First-principles data

* fluorinated (111)-oriented slab of bixbyite In2O3 with 3.4 × 10¹⁴ fluorine atoms per cm², reaction In(OiPr)* + 2 F* → In vacancy + InF2(OiPr)(g) at a top In atom (originally bonded to 3 O and 3 F), 1.78 nm² cell: r2SCAN+rVV10 (remark: not checked against measurements) energy required for desorption of the etch product 6.98 eV
* (110) surface of CoF2, reaction Co* + 2 F* → Co vacancy + CoF2(g) at a top Co atom (originally bonded to 5 F), 1.25 nm² cell: rev-vdW-DF2//r2SCAN+rVV10 (remark: not checked against measurements; its electronic state is in doubt) energy required for desorption of the etch product 3.26 eV
* clean hexagonal La2O3(0001) surface, reaction La(tfac)3* + 3 H* (on O) → La vacancy holding 3 H + La(tfac)3(g) (tfac = trifluoroacetylacetonate) at a top La atom (originally bonded to 6 O), 1.20 nm² cell: ωB97M-V//r2SCAN+rVV10 (remark: not checked against measurements; crowded by its periodic images) energy required for desorption of the etch product 4.93 eV
* amorphous Al2O3 with an unpassivated surface, reaction AlCl3(PMe3)* + 3 H* (on O) → Al vacancy holding 3 H + AlCl3(PMe3)(g) at a top Al atom (originally bonded to 3 O), 1.11 nm² cell: RPBE//r2SCAN+rVV10 (remark: not checked against measurements; a state may be metastable; one patch of a glass that a learned potential made) energy required for desorption of the etch product 0.75 eV
* β-ZrF4(100) with one extra ZrF4 unit, reaction Zr(THF)* + 4 F* → ZrF4(THF)(g) at the added Zr atom (originally bonded to 6 F), 1.54 nm² cell: r2SCAN+rVV10 (remark: not checked against measurements) energy required for desorption of the etch product 2.54 eV
* m-HfO2(-111) fluorinated to 18.3 F per nm², reaction Hf(PEt3)2* + 4 F* → Hf vacancy + HfF4(PEt3)2(g) at a top Hf atom (originally bonded to 6 F; already out on the surface, 6.3 Å from its lattice site), in a rebuilt form of the surface, 1.31 nm² cell: r2SCAN+rVV10 (remark: not checked against measurements; crowded by its periodic images; the surface has many rebuilt forms, and lower ones may exist; the surface is metastable, as it has a lower form) energy required for desorption of the etch product 4.34 eV
* fluorinated anatase TiO2(101), with 10.3 F per nm², reaction Ti(HCOO)3* + F* → Ti vacancy + TiF(HCOO)3(g) at a top Ti atom (originally bonded to 4 O and 2 F), 1.16 nm² cell: RPBE//r2SCAN+rVV10 (remark: not checked against measurements) energy required for desorption of the etch product 0.61 eV
* Co(0001) surface with an adatom, reaction Co(hfac)* → Co(hfac)(g) at the added Co atom (originally bonded to 3 Co), 1.31 nm² cell: rev-vdW-DF2//r2SCAN+rVV10 (remark: not checked against measurements; a state may be metastable) energy required for desorption of the etch product 3.18 eV
* chlorinated monoclinic HfO2(-111) surface at a Cl coverage of 9.2 nm⁻², reaction Hf(SCH3)3* + Cl* → Hf vacancy + HfCl(SCH3)3(g) at a top Hf atom (originally bonded to 4 O and 3 Cl), 1.31 nm² cell: ωB97M-V//r2SCAN+rVV10 (remark: not checked against measurements; includes the strain of a crowded layer; may include a rearrangement of the surface) energy required for desorption of the etch product 3.11 eV
* α-PdCl2 (110), reaction Pd(PMe3)2* + 2 Cl* → Pd vacancy + PdCl2(PMe3)2(g) at a top Pd atom (originally bonded to 4 Cl), 1.55 nm² cell: rev-vdW-DF2//r2SCAN+rVV10 (remark: not checked against measurements; a state may be metastable) energy required for desorption of the etch product 2.72 eV
* β-ZrF4(100) with one extra ZrF4 unit, reaction Zr(HCOO)4* → Zr(HCOO)4(g) at the added Zr atom (originally bonded to 6 F), 1.54 nm² cell: r2SCAN+rVV10 (remark: not checked against measurements) energy required for desorption of the etch product 3.66 eV
* fluorinated rutile SnO2(110) (9.3 F/nm²), reaction Sn(OiPr)4* → Sn vacancy + Sn(OiPr)4(g) at a top Sn atom (originally bonded to 5 O and 1 F), 1.29 nm² cell: RPBE//r2SCAN+rVV10 (remark: not checked against measurements; a state may be metastable; crowded by its periodic images; sensitive to the slab's thickness) energy required for desorption of the etch product -0.97 eV
* ScF3(100) at its fivefold site, reaction Sc(OH)* + 2 F* → Sc vacancy + ScF2(OH)(g) at a top Sc atom (originally bonded to 5 F), 1.62 nm² cell: rev-vdW-DF2//r2SCAN+rVV10 (remark: not checked against measurements; includes a rearrangement of the surface; the vacancy's form may be peculiar to r2SCAN+rVV10) energy required for desorption of the etch product 5.15 eV
* (-111) surface of HfF4, reaction Hf(NMe2)* + 3 F* → Hf vacancy + HfF3(NMe2)(g) at a top Hf atom (originally bonded to 6 F), 1.78 nm² cell: HSE06-D3(BJ)//r2SCAN+rVV10 (remark: not checked against measurements) energy required for desorption of the etch product 3.16 eV
* amorphous GaF3 (a-GaF3), reaction Ga(Me2amd)3* → Ga vacancy + Ga(Me2amd)3(g) (Me2amd = N,N'-dimethylacetamidinate) at a top Ga atom (originally bonded to 5 F), 1.39 nm² cell: rev-vdW-DF2//r2SCAN+rVV10 (remark: not checked against measurements; a state may be metastable; crowded by its periodic images; one site of one small amorphous model) energy required for desorption of the etch product 3.61 eV
* (110) surface of CuCl, reaction Cu(PEt3)2* + Cl* → Cu vacancy + CuCl(PEt3)2(g) at a top Cu atom (originally bonded to 3 Cl), 1.60 nm² cell: r2SCAN+rVV10 (remark: not checked against measurements; the whole slab distorted, so it may not be the real surface) energy required for desorption of the etch product 2.44 eV
* (110) surface of MgF2, reaction Mg(NH2)* + F* → Mg vacancy + MgF(NH2)(g) at a top Mg atom (originally bonded to 5 F), 1.58 nm² cell: ωB97M-V//r2SCAN+rVV10 (remark: not checked against measurements; a state may be metastable) energy required for desorption of the etch product 5.47 eV
* six-coordinate site of α-AlF3(01-12), reaction Al(PMe3)2* + 3 F* → Al vacancy + AlF3(PMe3)2(g) at a top Al atom (originally bonded to 6 F), 1.92 nm² cell: RPBE//r2SCAN+rVV10 (remark: not checked against measurements; a state may be metastable) energy required for desorption of the etch product 1.18 eV
* (10-14) surface of MnCl2, reaction Mn(en)* + 2 Cl* → Mn vacancy + MnCl2(en)(g) (en = ethylenediamine) at a top Mn atom (originally bonded to 5 Cl), 1.58 nm² cell: HSE06-D3(BJ)//r2SCAN+rVV10 (remark: not checked against measurements) energy required for desorption of the etch product 2.85 eV
* (001) surface of CuCl2, reaction Cu(PEt3)2* + 2 Cl* → Cu vacancy + CuCl2(PEt3)2(g) at a top Cu atom (originally bonded to 4 Cl), 1.67 nm² cell: rev-vdW-DF2//r2SCAN+rVV10 (remark: not checked against measurements; a lower magnetic state may exist; a state may be metastable; a structure isn't fully relaxed; another spin state is close in energy; includes a change of distant moments; its electronic state is in doubt) energy required for desorption of the etch product 2.91 eV
* (110) surface of CuBr, reaction Cu(PMe3)2* + Br* → Cu vacancy + CuBr(PMe3)2(g) at a top Cu atom (originally bonded to 3 Br), 1.78 nm² cell: r2SCAN+rVV10 (remark: not checked against measurements; a state may be metastable; the whole slab distorted, so it may not be the real surface) energy required for desorption of the etch product 2.03 eV
* W(110) with an adatom, reaction W(CO)* → W(CO)(g) at the added W atom (originally bonded to 4 W), 1.77 nm² cell: RPBE//r2SCAN+rVV10 (remark: not checked against measurements; a state may be metastable) energy required for desorption of the etch product 6.92 eV
* fluorinated w-ZnO(10-10) (11.9 F/nm²), reaction Zn(acnac)2* → Zn vacancy + Zn(acnac)2(g) (acnac = 4-iminopent-2-en-2-olate) at a top Zn atom (originally bonded to 4 F and 1 O), 1.34 nm² cell: HSE06-D3(BJ)//r2SCAN+rVV10 (remark: not checked against measurements; the surface is metastable, as it has a lower form) energy required for desorption of the etch product 2.91 eV
* SnF4(001), reaction Sn(NMe3)* + 4 F* → Sn vacancy + SnF4(NMe3)(g) at a top Sn atom (originally bonded to 6 F), 1.65 nm² cell: ωB97M-V//r2SCAN+rVV10 (remark: not checked against measurements) energy required for desorption of the etch product 4.64 eV
* ZnF2(110) with one added ZnF2 unit, reaction ZnBr* + F* → ZnFBr(g) at the added Zn atom (originally bonded to 5 F), 1.65 nm² cell: ωB97M-V//r2SCAN+rVV10 (remark: not checked against measurements) energy required for desorption of the etch product 2.12 eV
* clean bixbyite Y2O3(111), reaction YCl3(TMEDA)* + 3 H* (on O) → Y vacancy holding 3 H + YCl3(TMEDA)(g) (TMEDA = tetramethylethylenediamine) at a top Y atom (originally bonded to 5 O), 1.94 nm² cell: HSE06-D3(BJ)//r2SCAN+rVV10 (remark: not checked against measurements; a state may be metastable) energy required for desorption of the etch product 6.29 eV
* fivefold-coordinated site on CrF3(01-12), reaction Cr(acac)3* → Cr vacancy + Cr(acac)3(g) at a top Cr atom (originally bonded to 5 F), 1.27 nm² cell: r2SCAN+rVV10 (remark: not checked against measurements; a state may be metastable; crowded by its periodic images; includes a rearrangement of the surface) energy required for desorption of the etch product 3.75 eV
* CoCl2(10-14) with a single CoCl2 unit added, reaction Co(NH3)2* + 2 Cl* → CoCl2(NH3)2(g) at the added Co atom (originally bonded to 4 Cl), 1.49 nm² cell: ωB97M-V//r2SCAN+rVV10 (remark: not checked against measurements; another spin state is close in energy) energy required for desorption of the etch product 1.86 eV
* (10-14) surface of MgCl2, reaction Mg(CH3COO)* + Cl* → Mg vacancy + MgCl(CH3COO)(g) at a top Mg atom (originally bonded to 5 Cl), 1.56 nm² cell: RPBE//r2SCAN+rVV10 (remark: not checked against measurements) energy required for desorption of the etch product 1.53 eV
* (0001) surface of LaF3, reaction La(tfac)2* + F* → La vacancy + LaF(tfac)2(g) (tfac = trifluoroacetylacetonate) at a top La atom (originally bonded to 9 F), 1.33 nm² cell: ωB97M-V//r2SCAN+rVV10 (remark: not checked against measurements; a state may be metastable) energy required for desorption of the etch product 5.98 eV
* clean MgO(100) slab, reaction MgCl2(en)* + 2 H* (on O) → Mg vacancy holding 2 H + MgCl2(en)(g) (en = ethylenediamine) at a top Mg atom (originally bonded to 5 O), 1.41 nm² cell: HSE06-D3(BJ)//r2SCAN+rVV10 (remark: not checked against measurements; a state may be metastable) energy required for desorption of the etch product 3.23 eV
* (01-12) surface of InF3, reaction In(OiPr)2* + F* → In vacancy + InF(OiPr)2(g) at a top In atom (originally bonded to 6 F), 1.17 nm² cell: HSE06-D3(BJ)//r2SCAN+rVV10 (remark: not checked against measurements; a state may be metastable) energy required for desorption of the etch product 5.16 eV